First-principles data

surface reaction NH(ads) → H(ads) + N(ads) on Al-terminated Al3Ta(110) / rev-vdW-DF2 (remark: this method missed its lab check) / forward barrier Ea,fwd, referenced to the adsorbed reactant 1.68 eV
Ti(NH)I(ads) → Ti(NH)(ads) + I(ads) on TiN(100) with mixed N/Ti termination / optB88-vdW//rev-vdW-DF2 (remark: the same calculation in rev-vdW-DF2 missed its lab check; the top lies below the separated reactants or products) / forward barrier Ea,fwd, referenced to the adsorbed reactant 1.23 eV
elementary step *SiHN(C(CH3)(NCH(CH3)2))(CH(CH3)2) → *iPr-amd + *SiH on δ-Ni2Si(100) (Ni-terminated, axes b < a < c), iPr-amd: N,N'-diisopropylacetamidinate / r2SCAN+rVV10//rev-vdW-DF2 (remark: the same calculation in rev-vdW-DF2 missed its lab check) / forward barrier Ea,fwd, referenced to the adsorbed reactant 1.13 eV
splitting of surface-bound Ta(CH3O)3(NH) into surface-bound Ta(CH3O)2(NH) and CH3O on the nitrogen-terminated (10-11) face of the epsilon phase of TaN / optB88-vdW//rev-vdW-DF2 (remark: the same calculation in rev-vdW-DF2 missed its lab check) / forward barrier Ea,fwd, referenced to the adsorbed reactant 0.55 eV
CH3CH2C* → CH3CHC* + H* on Rh(211) / optB88-vdW//rev-vdW-DF2 (remark: the same calculation in rev-vdW-DF2 missed its lab check) / forward barrier Ea,fwd, referenced to the adsorbed reactant 0.67 eV
reaction Ru(Me-amd)2(CO)2* → Ru(Me-amd)2(CO)* + CO* on Ru(10-15), Me-amd: N,N'-dimethylacetamidinate / RPBE//rev-vdW-DF2 (remark: DFT didn't follow the whole path) / forward barrier Ea,fwd, referenced to the adsorbed reactant 0.49 eV / saddle-point energy with respect to the gaseous reactant -1.39 eV
breakdown of CCC already adsorbed on iridium (211) into C2* and adsorbed C / optB88-vdW//rev-vdW-DF2 (remark: the same calculation in rev-vdW-DF2 missed its lab check; the barrier may be too low, as DFT didn't follow the whole path) / forward barrier Ea,fwd, referenced to the adsorbed reactant 1.38 eV
elementary step Al(C2H5)I* + * → Al(C2H5)* + I* on Al3Ti(110) with Al termination / RPBE//rev-vdW-DF2 (remark: the top lies below the separated reactants or products) / forward barrier Ea,fwd, referenced to the adsorbed reactant 0.04 eV
HCN_ad → CN_ad + H_ad on RhSi(011) (MnP-type, Si-terminated, axes b < a < c) / RPBE//rev-vdW-DF2 / forward barrier Ea,fwd, referenced to the adsorbed reactant 1.01 eV / saddle-point energy with respect to the gaseous reactant 0.53 eV
CH3CCH3(ads) → CH3CCH2(ads) + H(ads) on CoSi(100) with mixed Co/Si termination / rev-vdW-DF2 (remark: this method missed its lab check) / forward barrier Ea,fwd, referenced to the adsorbed reactant 0.25 eV
formation of cyclo[C(CH3)CH2CH2CH2CH]* and H* from cyclo[C(CH3)CH2CH2CH2CH2]* on the Pt(111) facet / optB88-vdW//rev-vdW-DF2 (remark: the same calculation in rev-vdW-DF2 missed its lab check) / forward barrier Ea,fwd, referenced to the adsorbed reactant 0.62 eV
surface reaction CH3NH* → CH2NH* + H* on the Al-terminated γ-TiAl(110) surface / optB88-vdW//rev-vdW-DF2 (remark: the same calculation in rev-vdW-DF2 missed its lab check) / forward barrier Ea,fwd, referenced to the adsorbed reactant 1.48 eV
the reaction Al(N(CH3)2)2(acac)* → Al(N(CH3)2)(acac)* + N(CH3)2* on Al/Co-terminated CoAl(110), acac: acetylacetonate / RPBE//rev-vdW-DF2 (remark: the program warned about an electronic state; the reactant is unbound in this method, so this means little) / forward barrier Ea,fwd, referenced to the adsorbed reactant 0.94 eV
scission of SiCl2F2* into SiClF2* and Cl* on the (011) face of PtSi terminated by Si (axes b < a < c) / r2SCAN+rVV10//rev-vdW-DF2 (remark: the same calculation in rev-vdW-DF2 missed its lab check) / forward barrier Ea,fwd, referenced to the adsorbed reactant 0.48 eV / saddle-point energy with respect to the gaseous reactant 0.11 eV
fragmentation of adsorbed CH3NH2 into CH3 and NH2 adspecies on Si-terminated TiSi2(111), Strukturbericht C54 / RPBE//rev-vdW-DF2 / forward barrier Ea,fwd, referenced to the adsorbed reactant 1.75 eV / saddle-point energy with respect to the gaseous reactant 1.52 eV
reaction Ni(acac)2* → Ni(CH3C(O)CC(CH3)O)(acac)* + H* on Al/Ni-terminated NiAl(110), acac: acetylacetonate / RPBE//rev-vdW-DF2 (remark: a much lower path may exist) / forward barrier Ea,fwd, referenced to the adsorbed reactant 2.36 eV / saddle-point energy with respect to the gaseous reactant 2.42 eV